When Ti3MoFe8 in R3m is calculated with DFT (r2SCAN), the ΔH_f is -0.11 eV/atom.

We ran DFT (r2SCAN) on monoclinic Au₅Ge₃F in No. 12 and found that its ΔH_f is -0.28 eV/atom.

When monoclinic Ti₂GaSiN₅ in No. 14 is calculated with DFT (r2SCAN), the ΔH_f is -1.30 eV/atom.

When Mg6Mo2O9 in P-31m is calculated with r²SCAN+U, the ΔH_f is -2.69 eV/atom.

We ran DFT (r2SCAN) on trigonal GaZnMn₆Nb₄ in No. 164 and found that its ΔH_f is -0.13 eV/atom.

When SiAs4O12 in Cmmm is calculated with DFT (r2SCAN), the ΔH_f is -1.37 eV/atom.

We ran r²SCAN+rVV10 on orthorhombic Ru₂TiO₇ in No. 18 and found that its ΔH_f is -1.76 eV/atom.

When BiMnF6 in P21 is calculated with r²SCAN+U+rVV10, the ΔH_f is -2.67 eV/atom.

When HfAl4GeSb in Pm is calculated with DFT (r2SCAN), the ΔH_f is -0.02 eV/atom.

We ran DFT (r2SCAN) on cubic NbBiO₄ in No. 198 and found that its ΔH_f is -2.20 eV/atom.

We ran DFT-PBEsol on cubic GaCa₆GeN₂ in No. 225 and found that its ΔH_f is -0.73 eV/atom.

We ran DFT (r2SCAN) on monoclinic Ti₃Y₂B₂ in No. 14 and found that its ΔH_f is -0.45 eV/atom.